compound, space group, system, method, remark, result
amorphous In-Ga-Zn oxide (In:Ga:Zn = 3:1:1), -, "O atom (bonded to 1 In, 1 Ga and 1 Zn; 3.87 Å from the defect) at interstitial H (charge -1; as H on metal; nearest metals In at 1.8 Å, In at 1.9 Å, In at 3.1 Å, In at 3.3 Å and Ga at 3.4 Å)", HSE06 on r2SCAN geometries, such values missed their lab check; a learned potential made the glass; usually not the lowest form at this charge, ¹⁷O quadrupolar coupling constant C_Q 4.63 MHz
"In_i near the amorphous SiO2/amorphous InGaZnO4 interface, model 2", -, "3.7 Å into the amorphous SiO2 from interface 2, bonded to 4 O at charge +3, bonded to 1 O at charge +1, Fermi level at the VBM of amorphous InGaZnO4, against tetragonal In", HISS, one site in one model; includes a wider rearrangement of the stack; not converged with the cell's size; an unsure charge correction; a hybrid's energy for a metal is a doubtful reference; not checked against measurements, defect formation energy in charge state +3 -9.89 eV
bare Ge(100) in the p(2×2) buckled-dimer reconstruction, -, "N atom (bonded to H and 2 C) of intact adsorbed pyrrole, coverage 0.78 per nm²", PBEsol ΔSCF on r2SCAN+rVV10 geometries, "less sure, as electrons probably drifted into a level that the hole pulls down", BE(N 1s) relative to E_vac of the surface prior to adsorption (single-line experimental calibration) 405.38 eV
amorphous In-Ga-Zn-O (In:Ga:Zn = 1:4:1), -, "In atom (bonded to 6 O; 3.90 Å from the defect) at interstitial H (charge -1; as H on metal; nearest metals Ga at 1.6 Å, Zn at 1.8 Å, Ga at 2.8 Å, Ga at 2.9 Å and Ga at 3.0 Å)", LAK on r2SCAN geometries, "such values missed their lab check, which had only other elements; a learned potential made the glass; usually not the lowest form at this charge", indium-115 quadrupolar coupling C_Q 61 MHz
zirconium disilicide (ZrSi2), "Cmcm, No. 63", "Cu substituting for Zr, rich limits set by the pure elements or spontaneous vacancies, ignoring other compounds", PBEsol on r2SCAN geometries, not checked against measurements, "defect formation energy of dissolved Cu, Zr-rich chemical potentials, bulk Cu reference 3.72 eV; defect formation energy of dissolved Cu, Si-rich chemical potentials, bulk Cu reference 1.44 eV"
β-Si3N4(0001) with 6.0 OH and 6.0 NH per nm², -, "band of the symmetric Hf-N stretch of N bonded to two C and Hf (mixed with the rock of CH3 bonded to N; symmetric N-C stretch of CH3 bonded to N; one mode per cell) at the reacting site after the step O-H* + Hf(NMe2)4 → O-Hf(NMe2)3* + HNMe2, 1.5 nm² cell", rev-vdW-DF2, "not checked against measurements; the product may have lower forms; less sure, as it couples to atoms that were held", IR intensity per cell with the field normal to the surface 2.1 km/mol
antiparallel bilayer of GaSe-type AlS on GaS with its upper layer shifted 1/6 of the cell's long diagonal from AbbA AccA stacking, -, "sites lettered from the bottom, anions in capitals, strained to a common lattice, AbbA BaaB is at 1/3", r2SCAN+rVV10, not checked against measurements, E_rel vs. AbbA BaaB stacking 36.82 meV per unit cell; interlayer distance between facing atomic planes 3.566 Å; ΔV (top vacuum − bottom vacuum) 13.6 mV
fluorine-passivated α-Al2O3(0001) with 15.3 fluorine atoms per nm², -, "ligand transfer F* + Si(CH3)3(OCH3) → OCH3* + SiF(CH3)3, which hands OCH3 to a top Al atom (originally bonded to 3 O and 3 F), 1.37 nm² cell", HSE06-D3(BJ)//r2SCAN+rVV10, not checked against measurements; a surface atom is also pulled from its site, "reaction energy from the separated reactants to the adsorbed products, before desorption 1.34 eV"
the reaction Al(acac)Cl2* → AlCl2* + acac* on Al/Cu-terminated η2-CuAl(001) (axes b < c < a), -, acac: acetylacetonate, harmonic transition-state theory on optB88-vdW//rev-vdW-DF2, "the same calculation in rev-vdW-DF2 missed its lab check on barriers; the saddle has no imaginary mode on a rigid slab; the barrier may be too low, as DFT didn't follow the whole path", "log10(k_1/s⁻¹), forward step, T = 200 °C -3.0; log10(k_1/s⁻¹), forward step, T = 300 °C -0.2; log10(k_1/s⁻¹), forward step, T = 400 °C 1.9; log10 k_b (s⁻¹ per site, unit coverages) at 300 °C 6.4; log10 of the probability of reaction per surface impingement from the gas at 300 °C 0.0"
the aqueous cleavage of the Si-Si bond of SiF3-SiH2PH2 (a cluster model of phosphorus-doped silicon) by OH⁻, -, "3 further explicit waters, etchant at 1 mol/L, associative path", LC-ωPBE-D3(BJ)/SMD//B3LYP-D4, this method missed its lab check; the change with temperature is unreliable, log10(k_Eyring/s⁻¹) per bond at 80 °C with 1 mol/L etchant 0.2
gas-phase dissociation RuH(hfac)(CO)2 → Ru(hfac)(CO)2 + H, -, hfac: hexafluoroacetylacetonato, ωB97M-V//ωB97X-D3(BJ), not checked against measurements, BDE at 0 K 2.79 eV
gas-phase reaction WOF2I2 + HI → WOFI3 + HF, -, -, PW6B95-D3(BJ)//ωB97X-D3(BJ), the same calculation in ωB97M-V missed its lab check on transition metals' reaction enthalpies, molar reaction enthalpy Δ_rH at T = 298 K 29.1 kJ/mol
aluminum nitride (AlN), -, "Ti substituting for Al, net spin 0 μB at charge +1 and 1 μB at charge 0", DD-r2SCAN + one-dimensional multiphonon theory with HSE06 coupling, "from an extrapolated curve; other routes probably dominate; such values missed their lab check badly, and real capture can be far faster", σ_n(T = 300 K) for direct multiphonon capture of an electron at a defect of charge +1 8.7e-22 cm²
the reaction SiH4* → SiH3* + H* on Co/Si-terminated CoSi(100) precovered with 0.6 iPr-dad per nm², -, "1.56 nm² cell, iPr-dad: 1,4-diisopropyl-1,4-diazabutadiene", harmonic transition-state theory on r2SCAN+rVV10//rev-vdW-DF2, the same calculation in rev-vdW-DF2 missed its lab check on clean surfaces' barriers; the saddle has no imaginary mode on a rigid slab; the energy of spin polarization is rev-vdW-DF2's; the saddle is mainly another motion than the bond's breaking; the slab's lower magnetic state isn't used, "log10 of the reactive sticking probability at 300 °C, assuming no blocking by the layer 0.0"
α-cristobalite SiO2(101) surface with 4.9 single silanols/nm², -, "etch step (*O)SiF(CH3)2 + HF(g) + NH3(g) → *OH + NH3(g) + SiF2(CH3)2(g) (HF breaking the last Si-O back bond, with NH3 as the proton's relay), 1.63 nm² cell", HSE06-D3(BJ)//r2SCAN+rVV10, r2SCAN+rVV10 missed its lab check on barriers; a barrierless path may exist; a higher saddle may lie on the way, E_TS (relative to separated reactants) -0.71 eV; reverse activation energy relative to the adsorbed products 0.40 eV
4H-silicon carbide, -, "Be substituting for C, 4H polytype, charge +1, spin 3/2, on the quasi-cubic site of C, about C3v symmetry, nucleus: C with 4 Si at 1.87 to 1.89 Å, 3.17 Å from the atom with the most spin, mean of 3 alike", r2SCAN on HSE06 geometries, this charge is never the stable one, spin density integrated over the atom's Voronoi cell 0.055 electrons